Relaxed structures from a DFT study of Sn on In's site at the In core of the 30° Shockley partial in InP (F-43m)

They can include metastable forms and reference structures, such as a clean host or a free molecule. Learned potentials proposed many of the starting structures, and made any amorphous part.

The defect in the dipole's cell (In287P288Sn, charge +1), relaxed in r2SCAN:
576
Lattice="22.3452 -20.4671 0.9988 21.172 20.4671 -0.9253 0 0 16.707" pbc="T T T"
P 13.006 9.79 -0.404
In 27.544 7.228 -0.253
P 27.512 9.78 -0.255
In 15.434 10.632 -0.278
In 29.91 10.636 -0.339
P 15.465 13.197 -0.257
P 17.892 6.389 -0.227
P 25.142 6.375 -0.191
In 20.311 7.228 -0.191
P 20.283 9.783 -0.208
In 22.696 10.63 -0.203
P 22.699 13.186 -0.165
In 17.893 14.037 -0.17
In 25.105 14.036 -0.199
In 25.209 3.821 -0.129
P 17.965 16.597 -0.071
P 25.131 16.591 -0.117
In 20.391 17.469 -0.057
In 15.858 0.442 0.037
In 22.944 0.416 0.035
P 13.522 -0.481 0.142
In 20.703 -2.983 0.175
In 13.549 -3.036 0.294
In 27.987 -2.996 0.25
P 30.533 -7.225 0.394
P 32.995 -3.737 0.375
In 11.176 -6.568 0.484
In 32.954 -6.33 0.486
P 11.227 -4.053 0.495
P 8.738 -7.289 0.622
In 6.348 -3.005 0.737
In 35.462 -2.993 0.833
P 6.396 -0.442 0.869
In 4.064 0.471 0.988
In 33.611 0.667 1.004
P 42.965 -0.439 1.106
In 40.573 0.427 1.186
P 4.408 3.005 1.244
P 35.831 -0.48 1.295
In 6.861 3.833 1.305
P 6.922 6.39 1.422
In 35.974 3.914 1.482
P 35.983 6.454 1.546
P 9.975 -0.638 1.632
In 9.36 7.204 1.618
P 11.891 2.921 1.719
P 33.579 3.117 1.677
In 31.14 7.297 1.732
P 31.131 9.837 1.743
In 11.795 10.666 1.666
In 14.301 3.827 1.845
P 14.243 6.384 1.765
P 28.759 6.394 1.831
P 16.652 9.788 1.822
In 26.308 10.63 1.841
In 28.811 3.839 1.864
P 21.521 6.379 1.905
In 16.667 7.229 1.851
In 23.93 7.227 1.894
P 23.901 9.782 1.884
In 19.074 10.629 1.881
P 19.095 13.187 1.918
P 26.304 13.185 1.876
In 21.509 14.043 1.934
P 31.487 -0.381 2.021
P 19.18 2.977 1.956
P 26.423 2.971 1.963
In 21.591 3.825 1.972
P 21.57 16.6 2.025
In 23.981 17.468 1.999
P 24.178 -0.441 2.127
In 12.244 0.41 2.144
In 19.346 0.428 2.138
In 26.572 0.42 2.11
In 21.943 -16.615 2.246
P 16.946 -0.426 2.187
P 19.532 -17.48 2.29
P 22.008 -14.058 2.333
In 24.425 -13.206 2.341
In 21.997 -6.39 2.342
P 21.931 -3.835 2.268
In 17.102 -2.979 2.301
In 24.343 -2.992 2.279
In 17.217 -13.181 2.391
P 17.206 -10.631 2.424
P 24.45 -10.646 2.372
In 19.616 -9.788 2.376
In 26.871 -9.8 2.419
P 19.586 -7.234 2.359
P 26.868 -7.236 2.388
In 14.753 -6.403 2.448
P 14.709 -3.847 2.409
P 29.264 -3.816 2.36
In 31.685 -2.923 2.399
In 29.292 -6.384 2.463
In 9.963 -3.103 2.477
P 31.727 -10.686 2.564
In 12.376 -9.816 2.568
P 12.358 -7.268 2.61
P 34.164 -7.223 2.603
In 7.532 -6.435 2.716
In 36.604 -6.422 2.832
P 7.559 -3.884 2.776
In 7.823 0.43 2.803
P 36.665 -3.86 2.928
In 39.105 -3.003 3.02
P 2.988 -0.441 3.098
In 0.607 0.438 3.157
P 39.343 -0.447 3.254
In 36.977 0.472 3.369
P 8.134 2.929 3.377
P 37.115 3.02 3.566
In 10.592 3.724 3.747
P 10.584 6.309 3.73
In 34.78 7.262 3.658
In 32.36 3.912 3.774
P 32.364 6.452 3.791
In 13 7.212 3.836
P 13.005 9.786 3.776
In 29.92 10.668 3.836
In 27.546 7.24 3.921
P 27.522 9.795 3.919
In 15.432 10.629 3.904
P 15.46 13.192 3.932
P 15.524 2.971 3.971
P 30.006 3.002 3.969
In 17.95 3.82 4.029
In 25.21 3.83 4.041
P 17.885 6.378 3.953
P 25.145 6.383 3.981
In 20.304 7.224 3.989
P 20.284 9.782 3.972
In 22.698 10.635 3.976
P 22.714 13.194 4.014
In 17.885 14.037 4.006
In 25.123 14.053 3.979
In 30.202 0.462 4.081
P 22.812 2.971 4.066
P 17.951 16.596 4.103
P 25.19 16.615 4.062
In 20.373 17.461 4.122
P 20.579 -0.437 4.212
P 27.819 -0.437 4.198
In 15.659 0.427 4.237
In 22.97 0.421 4.2
P 23.134 -17.471 4.333
In 25.555 -16.61 4.34
In 20.719 -2.989 4.35
In 18.355 -16.607 4.395
P 25.629 -14.053 4.434
In 20.808 -13.198 4.429
P 23.216 -7.235 4.437
P 18.318 -3.841 4.382
P 25.582 -3.835 4.382
In 28.004 -2.989 4.423
P 13.221 -0.435 4.37
P 18.397 -14.049 4.472
In 28.054 -13.209 4.501
P 20.819 -10.64 4.462
P 28.09 -10.647 4.519
In 16.002 -9.8 4.525
In 23.234 -9.793 4.458
P 15.975 -7.25 4.519
In 18.377 -6.394 4.45
In 25.636 -6.394 4.465
In 13.476 -2.985 4.476
P 13.601 -10.663 4.62
In 30.517 -9.802 4.632
P 30.529 -7.226 4.573
P 32.973 -3.748 4.554
In 11.115 -6.357 4.671
In 32.95 -6.337 4.666
P 11.059 -3.767 4.688
P 8.732 -7.25 4.797
In 6.435 -3 4.908
In 35.425 -3.003 5.006
P 6.738 -0.44 4.998
In 4.293 0.428 5.14
P 42.905 -0.448 5.281
P 35.725 -0.453 5.411
In 40.531 0.436 5.354
P 4.445 2.983 5.412
In 6.884 3.817 5.463
P 6.932 6.379 5.585
In 35.993 3.916 5.693
P 35.975 6.455 5.744
In 9.364 7.205 5.788
In 11.794 10.671 5.843
In 33.564 0.671 5.871
P 11.841 2.887 5.926
P 33.568 3.153 5.884
P 14.229 6.361 5.947
In 31.143 7.285 5.885
P 31.131 9.829 5.902
In 14.273 3.796 6.035
P 28.755 6.4 6.002
In 16.656 7.219 6.03
P 16.647 9.781 6.003
In 26.307 10.623 6.016
P 19.187 2.976 6.128
P 26.41 2.969 6.132
In 21.596 3.823 6.145
In 28.792 3.849 6.058
P 21.524 6.376 6.08
In 23.933 7.223 6.071
P 23.901 9.778 6.06
In 19.069 10.629 6.057
P 19.092 13.189 6.093
P 26.299 13.176 6.058
In 21.508 14.044 6.108
P 31.378 -0.438 6.238
P 21.572 16.603 6.195
In 23.983 17.478 6.159
P 16.966 -0.437 6.283
P 24.172 -0.442 6.297
In 19.359 0.426 6.272
In 26.567 0.417 6.266
In 21.934 -16.61 6.429
P 19.523 -17.475 6.476
P 22.004 -14.054 6.513
In 24.419 -13.197 6.52
P 24.447 -10.64 6.549
P 19.583 -7.234 6.543
In 21.996 -6.392 6.522
P 14.709 -3.857 6.535
P 21.93 -3.836 6.45
P 29.254 -3.822 6.544
In 17.101 -2.988 6.456
In 24.342 -2.993 6.455
In 17.213 -13.182 6.576
P 17.204 -10.631 6.611
In 19.614 -9.789 6.557
In 26.869 -9.799 6.6
P 26.864 -7.238 6.566
In 14.758 -6.411 6.605
In 29.287 -6.389 6.645
In 31.691 -2.985 6.617
In 12.105 0.403 6.566
P 31.728 -10.686 6.738
In 12.375 -9.824 6.699
P 12.36 -7.277 6.696
P 34.16 -7.219 6.785
In 7.527 -6.451 6.909
In 9.928 -3.103 6.918
In 36.594 -6.398 7.01
P 7.53 -3.905 6.998
P 36.643 -3.835 7.11
In 39.091 -3.003 7.193
P 2.998 -0.426 7.193
In 7.686 0.447 7.229
In 0.599 0.435 7.286
P 39.326 -0.45 7.417
In 36.946 0.429 7.572
P 8.092 2.966 7.579
P 9.935 -0.63 7.743
P 37.102 2.995 7.767
In 34.761 7.298 7.847
In 10.562 3.745 7.943
P 10.576 6.324 7.909
In 32.346 3.944 8.016
P 32.348 6.485 7.964
In 12.997 7.218 8.013
P 13.005 9.792 7.951
In 29.914 10.63 8.01
P 15.555 2.976 8.145
P 29.991 3.003 8.138
P 17.894 6.388 8.128
In 27.544 7.229 8.101
P 20.285 9.781 8.146
P 27.513 9.78 8.097
In 15.43 10.643 8.081
P 15.457 13.21 8.107
P 22.804 2.965 8.245
In 17.968 3.836 8.201
In 25.205 3.818 8.22
P 25.142 6.373 8.159
In 20.312 7.226 8.164
In 22.698 10.628 8.152
P 22.701 13.184 8.19
In 17.885 14.047 8.182
In 25.106 14.034 8.155
P 25.133 16.589 8.237
In 30.146 0.458 8.313
P 17.951 16.607 8.279
In 20.379 17.472 8.296
P 20.54 -0.432 8.392
P 27.764 -0.441 8.364
In 15.859 0.442 8.391
In 22.946 0.412 8.371
P 23.138 -17.476 8.503
In 25.562 -16.615 8.5
In 20.703 -2.984 8.525
P 13.523 -0.481 8.495
In 18.329 -16.616 8.58
P 25.631 -14.058 8.601
In 20.802 -13.204 8.609
P 20.817 -10.646 8.64
In 23.231 -9.799 8.637
P 23.212 -7.242 8.614
In 18.365 -6.387 8.629
In 25.63 -6.399 8.642
P 18.296 -3.831 8.56
P 25.572 -3.842 8.557
In 13.549 -3.036 8.648
In 27.988 -2.986 8.603
P 18.394 -14.058 8.652
In 28.06 -13.224 8.669
P 28.091 -10.658 8.694
In 15.987 -9.788 8.705
P 15.956 -7.234 8.7
P 13.575 -10.618 8.799
In 30.517 -9.807 8.808
P 30.529 -7.232 8.751
In 11.178 -6.571 8.838
In 32.947 -6.326 8.848
P 11.228 -4.055 8.849
P 32.99 -3.746 8.757
P 8.74 -7.293 8.973
In 6.349 -3.006 9.092
In 35.443 -2.886 9.191
P 6.398 -0.443 9.224
In 4.066 0.47 9.344
P 35.552 -0.356 9.531
P 42.923 -0.435 9.455
In 40.516 0.418 9.531
P 4.411 3.004 9.599
In 6.862 3.833 9.659
P 6.923 6.389 9.776
In 35.877 3.886 9.861
P 35.965 6.435 9.906
P 9.978 -0.639 9.987
P 33.519 3.012 10.021
In 9.36 7.205 9.973
In 11.795 10.67 10.022
P 11.893 2.922 10.072
P 14.244 6.384 10.119
In 31.145 7.289 10.074
P 31.132 9.831 10.091
In 14.302 3.827 10.199
In 28.795 3.841 10.239
P 28.757 6.396 10.184
In 16.668 7.23 10.205
In 23.935 7.222 10.249
P 16.653 9.789 10.174
P 23.904 9.778 10.238
In 19.074 10.631 10.232
In 26.311 10.627 10.195
P 26.306 13.182 10.23
P 19.184 2.975 10.31
P 26.41 2.966 10.313
In 21.596 3.82 10.327
P 21.524 6.375 10.259
P 19.095 13.189 10.266
In 21.509 14.044 10.286
In 23.98 17.468 10.349
P 31.343 -0.423 10.368
In 26.546 0.412 10.438
P 21.569 16.601 10.373
P 16.951 -0.427 10.54
P 24.156 -0.448 10.47
In 12.246 0.41 10.498
In 19.352 0.426 10.489
P 19.521 -17.489 10.649
In 21.931 -16.622 10.602
P 21.923 -3.841 10.619
In 24.335 -2.998 10.628
P 22.001 -14.064 10.689
In 17.197 -13.193 10.748
In 24.418 -13.214 10.695
P 24.441 -10.655 10.727
In 19.608 -9.794 10.729
P 26.852 -7.253 10.742
P 19.58 -7.24 10.712
In 21.991 -6.396 10.695
P 29.227 -3.846 10.716
In 17.103 -2.98 10.654
P 17.199 -10.64 10.779
In 26.862 -9.812 10.772
In 14.753 -6.404 10.802
In 29.273 -6.404 10.817
P 14.71 -3.848 10.763
In 9.964 -3.104 10.831
In 31.632 -2.929 10.755
P 31.727 -10.686 10.918
In 12.376 -9.819 10.924
P 12.358 -7.27 10.964
P 34.162 -7.22 10.96
In 7.534 -6.438 11.067
P 7.561 -3.887 11.129
In 36.588 -6.377 11.185
In 7.826 0.429 11.157
In 33.595 0.617 11.153
P 36.636 -3.808 11.286
In 39.087 -2.994 11.372
P 2.977 -0.44 11.446
In 0.591 0.435 11.497
P 39.272 -0.439 11.603
In 36.855 0.422 11.631
P 8.136 2.929 11.732
P 37.077 2.979 11.91
In 34.77 7.255 12.015
In 10.593 3.725 12.1
In 32.354 3.937 12.065
P 10.584 6.309 12.084
P 13.006 9.787 12.128
P 32.347 6.474 12.157
In 13.001 7.213 12.19
In 29.921 10.665 12.185
P 15.526 2.971 12.325
P 30.002 2.986 12.317
P 17.887 6.376 12.305
P 25.148 6.379 12.337
In 20.306 7.223 12.342
In 27.55 7.236 12.278
P 20.286 9.781 12.323
P 27.524 9.791 12.275
In 15.431 10.637 12.252
In 22.7 10.633 12.328
P 15.459 13.201 12.27
In 25.124 14.053 12.331
In 30.086 0.422 12.383
P 22.815 2.969 12.425
In 17.952 3.819 12.382
In 25.215 3.824 12.401
P 22.715 13.193 12.365
In 17.886 14.037 12.354
P 17.955 16.594 12.442
P 25.19 16.614 12.412
In 20.374 17.463 12.47
P 27.719 -0.453 12.559
P 20.58 -0.44 12.568
In 15.664 0.426 12.591
In 22.971 0.418 12.555
P 23.132 -17.475 12.684
In 18.308 -16.626 12.74
In 25.552 -16.612 12.692
P 25.558 -3.85 12.737
P 18.316 -3.843 12.736
In 20.717 -2.992 12.704
P 13.224 -0.435 12.723
P 18.382 -14.065 12.824
P 25.628 -14.056 12.787
In 20.792 -13.209 12.782
P 20.809 -10.65 12.816
In 23.224 -9.803 12.811
P 23.204 -7.246 12.791
In 18.376 -6.397 12.804
In 25.623 -6.407 12.818
In 13.477 -2.985 12.829
In 27.973 -2.997 12.771
In 28.053 -13.212 12.855
P 28.089 -10.649 12.872
In 15.999 -9.804 12.88
P 15.973 -7.253 12.873
P 30.527 -7.228 12.925
P 32.963 -3.738 12.9
P 13.6 -10.669 12.978
In 30.516 -9.803 12.986
In 11.115 -6.357 13.024
In 32.946 -6.326 13.017
P 11.059 -3.767 13.042
P 8.732 -7.252 13.15
In 6.435 -3.001 13.259
P 6.735 -0.44 13.349
In 35.399 -2.938 13.375
In 4.29 0.427 13.487
P 42.894 -0.445 13.624
In 40.515 0.437 13.674
P 4.445 2.982 13.764
In 6.884 3.817 13.816
P 35.692 -0.388 13.854
P 6.933 6.379 13.939
In 35.951 3.857 14.039
P 35.964 6.412 14.096
In 9.364 7.205 14.141
P 33.506 3.137 14.209
In 31.129 7.302 14.24
In 11.796 10.672 14.195
P 11.842 2.887 14.28
P 14.23 6.36 14.3
P 16.648 9.78 14.348
P 31.127 9.842 14.261
In 14.273 3.795 14.387
In 28.818 3.829 14.413
P 21.525 6.376 14.435
P 28.754 6.387 14.363
In 16.656 7.218 14.38
In 23.934 7.222 14.424
P 23.901 9.777 14.414
In 19.07 10.628 14.408
In 26.308 10.623 14.37
P 19.093 13.188 14.442
P 26.299 13.176 14.411
P 31.301 -0.427 14.51
P 19.188 2.975 14.483
P 26.422 2.972 14.498
In 21.598 3.822 14.501
In 21.509 14.045 14.458
P 21.573 16.604 14.543
In 23.984 17.479 14.51
P 16.969 -0.436 14.638
In 19.362 0.426 14.628
In 26.541 0.421 14.638
P 24.154 -0.446 14.668
P 19.513 -17.477 14.814
In 21.925 -16.613 14.775
P 21.923 -3.841 14.807
In 17.102 -2.988 14.811
In 24.334 -2.997 14.811
Sn 33.558 0.677 14.808
P 22 -14.057 14.862
In 17.196 -13.201 14.926
In 24.415 -13.2 14.871
P 24.444 -10.643 14.902
In 19.607 -9.798 14.91
P 19.579 -7.241 14.898
P 26.861 -7.24 14.918
In 21.99 -6.397 14.877
P 14.71 -3.857 14.889
P 29.24 -3.823 14.891
In 31.665 -2.959 14.939
In 12.105 0.403 14.918
P 17.197 -10.646 14.964
In 26.867 -9.802 14.951
In 14.758 -6.411 14.958
In 29.284 -6.39 14.993
P 31.729 -10.685 15.092
In 12.374 -9.822 15.052
P 12.36 -7.275 15.051
P 34.165 -7.217 15.131
In 7.527 -6.452 15.261
In 9.927 -3.102 15.271
In 36.602 -6.402 15.353
P 7.529 -3.905 15.351
P 36.663 -3.837 15.437
In 39.119 -3.019 15.544
P 2.998 -0.425 15.541
In 0.6 0.437 15.626
In 7.684 0.447 15.581
P 39.418 -0.474 15.783
In 37.051 0.367 15.921
P 8.091 2.966 15.933
P 9.933 -0.629 16.095
P 37.114 2.95 16.103
In 34.773 7.302 16.187
In 10.561 3.744 16.296
In 32.367 4.006 16.341
P 10.575 6.323 16.262
P 32.347 6.527 16.324
In 12.997 7.216 16.365
P 15.554 2.976 16.498
P 30.033 2.982 16.5
P 22.807 2.968 16.603
In 17.966 3.837 16.553
P 27.757 -0.45 16.735
In 30.133 0.413 16.654
P 23.137 -17.474 16.849
P 20.54 -0.431 16.753
In 18.333 -16.623 16.923
In 25.561 -16.614 16.85
P 18.296 -3.83 16.915
P 25.57 -3.844 16.914
P 18.393 -14.064 17.001
P 25.632 -14.056 16.952
In 20.802 -13.206 16.96
In 28.061 -13.221 17.022
P 28.093 -10.654 17.046
P 20.817 -10.649 16.993
In 23.231 -9.8 16.99
P 23.213 -7.242 16.968
In 18.366 -6.386 16.982
In 25.631 -6.401 16.996
In 15.991 -9.786 17.055
P 15.958 -7.232 17.053
P 13.579 -10.616 17.151
In 30.519 -9.804 17.161
